| Crystal | Case | Method | Remark | Result |
|---|---|---|---|---|
| clean Ta(110) surface | surface Ta atom (bonded to 10 Ta, and to N of the adsorbate; 0.1 Å above the adsorbate-free surface's top heavy atom) beside intact adsorbed aniline, θ = 0.81 nm⁻² | r2SCAN ΔSCF on r2SCAN+rVV10 geometries | its lab check passed, but had no case like this | core-level Ta 4f7/2 binding energy (from the Fermi level, calibrated to one measured line) 22.18 eV; core-level Ta 4f7/2 binding-energy shift (relative to the substrate's own line) 0.62 eV; initial-state part of the Ta 4f7/2 shift (relative to the substrate's own line) 0.72 eV; final-state (screening) part of the Ta 4f7/2 shift (relative to the substrate's own line) -0.10 eV |
| bare θ-TaN(0001), ending in Ta | surface Ta atom (bonded to 3 N, and to 2 O and C of the adsorbate; 0.1 Å above the adsorbate-free surface's top heavy atom) beside reacted HCOOH (split into CH2O (on Ta) and O (on Ta)), θ = 1.12 nm⁻² | r2SCAN ΔSCF on r2SCAN+rVV10 geometries | its lab check passed, but had no case like this; the surface is metastable, as it has a lower form; its calibration, in a metal, may not carry over; other products may be lower | core-level Ta 4f7/2 binding energy (from the Fermi level, calibrated to one measured line) 23.29 eV |